HSE06 (relaxed in HSE06) run on H interstitial in low-density amorphous InGaZnO4 (5.53 g/cm³), 168-atom model no. 8 (remark: a learned potential made the glass; the activation energy is too high, to judge by measurements) finished: long-range migration barrier from the deepest site (charge +1) = 1.42 eV